Calculated properties

PBEsol run on ZrVCSn [No. 156] finished: E_f = 0.84 eV/atom
PBEsol run on Ge2Y2Te5 [No. 164] (remark: doubtful: it includes the strain energy of another functional's geometry) finished: E_f = -0.74 eV/atom